Simulation summary

Crystal & Case & Functional & Remark & Result \\
\hline
4H-SiC (P63mc) with a substitutional Sb concentration of 1.3×10²¹/cm³ (2.78% of C lattice sites) & periodically repeated neutral dopants, h site coordinated by 4 Si, r2SCAN lattice constants of the pristine host, site symmetry 3m, no SOC & HSE06 on r2SCAN geometries & not checked against measurements; another form is close in energy, and other methods may prefer it & E_F − E_C (rigid-band approximation, undoped host at the same electron concentration) 0.377 eV; rigid-band DOS at E_F of the host at the same n-type carrier concentration 7.6e+21 per eV per cm³ \\
gas-phase reaction GaCl2(NMe2) → GaHCl2 + MeN=CH2 & - & ωB97M(2)//PBE0-D3(BJ) & not checked against measurements & reaction enthalpy ΔH_r at T = 298 K 134.4 kJ/mol \\
amorphous In-Ga oxide (In:Ga = 2:1) & O atom (bonded to 3 In and 1 Ga; 2.71 Å from the defect) at interstitial H (charge -1; as H on metal; nearest metals Ga at 1.5 Å, Ga at 2.6 Å, Ga at 2.9 Å, In at 2.9 Å and In at 3.3 Å) & LAK on r2SCAN geometries & such values missed their lab check; a learned potential made the glass; usually not the lowest form at this charge; includes a lasting rearrangement of the glass & oxygen-17 quadrupolar coupling C_Q 1.89 MHz \\
the gas-phase dissociative electron attachment e⁻ + Zn(CF3) → Zn + CF3⁻ & - & B2GP-PLYP-D3(BJ)//ωB97X-D3(BJ) & not checked against measurements & thermochemical onset at 0 K -1.00 eV \\
isolated neutral Cr–W diatomic system & lowest-energy electronic solution found, vs. two non-interacting atoms & scalar-relativistic Hartree-Fock & not checked against measurements; lacks spin-orbit coupling, which matters here & interaction energy ΔE_int at 1 Å 129.1 eV; interaction energy ΔE_int at 1.1 Å 78.37 eV; interaction energy ΔE_int at 1.2 Å 48.52 eV; interaction energy ΔE_int at 1.3 Å 30.83 eV; interaction energy ΔE_int at 1.4 Å 20.11 eV; interaction energy ΔE_int at 1.5 Å 13.55 eV \\
6-cation-layer rutile (P42/mnm) TiO₂(100) slab in vacuum & 2×2 cell, with 1 × (O replaced by 2 F) on each face per 54 Å² cell & LDA on r2SCAN+rVV10 geometries & not checked against measurements & surface energy γ (mean of both faces, relative to the crystal and free HF and H2O at 0 K) 0.59 J/m2; energy of the exchange reaction between the bare film and HF, evolving H₂O, per O replaced by 2 F (negative if exothermic) -1.632 eV; vacuum-level difference ΔE_vac between the two sides (absolute value) 0.03 eV \\
interstitial O₂ molecule in amorphous In-Ga-Zn oxide (In:Ga:Zn = 2:1:3) & - & HISS & a learned potential made the glass; not checked against measurements, and a related check on crystals missed & site-to-site standard deviation of the 0/-2 thermodynamic transition level (sites beside voids) 0.28 eV; site-to-site standard deviation of the 0/-1 thermodynamic transition level (sites beside voids) 0.33 eV; site-to-site standard deviation of the -1/-2 thermodynamic transition level (sites beside voids) 0.43 eV \\
In₂O₃ in the amorphous phase & In atom (bonded to 6 O at 2.12 to 2.37 Å), pristine, quenched model 1 & r2SCAN with semicore states & such values missed their lab check, which had only other elements; a learned potential made the glass & C_Q(¹¹⁵In) -175 MHz \\
the aqueous cleavage of the Ge-Sn bond of GeF3-SnH3 (a cluster model of GeSn) by water & 3 further explicit waters, in pure water, associative path & B3LYP-D4/C-PCM & this method missed its lab check & Gibbs energy change at 25 °C on going from the structure at the foot of the ωB97M-V barrier to the one at its top 193.2 kJ/mol \\
a-GaZnO (Ga:Zn = 1:2) & Ga atom (bonded to 4 O; 2.83 Å from the defect) at interstitial H (charge -1; as H on metal; nearest metals Zn at 1.6 Å, Zn at 1.8 Å, Ga at 2.8 Å, Ga at 2.9 Å and Ga at 3.1 Å) & r²SCAN & such values missed their lab check; a learned potential made the glass; usually not the lowest form at this charge & C_Q(⁷¹Ga) 27.4 MHz; quadrupolar asymmetry 0.88 \\
tantalum-doped β-Ga₂O₃ (C2/m) at a doping level of 6.3×10²⁰ cm⁻³ (1.67% of the gallium sites) & r2SCAN cell dimensions of the dopant-free crystal, periodic neutral dopants on 6-coordinate sites with O ligands, spin-orbit effects excluded & r²SCAN & not checked against measurements & root-mean-square matrix element for electron scattering by dopants, multiplied by the cell volume, at wavevector transfer 0.56 Å⁻¹ and 0.92 eV from the band edge 7 eV Å³ \\
isolated neutral Ne–Fe diatomic system & lowest state identified, atoms colliding head-on, vs. initial relative kinetic energy & scalar-relativistic PBE0 & not checked against measurements & distance of closest approach at 1 eV 1.897 Å; distance of closest approach at 3 eV 1.591 Å; distance of closest approach at 10 eV 1.323 Å; distance of closest approach at 30 eV 1.083 Å; distance of closest approach at 100 eV 0.817 Å; distance of closest approach at 300 eV 0.589 Å \\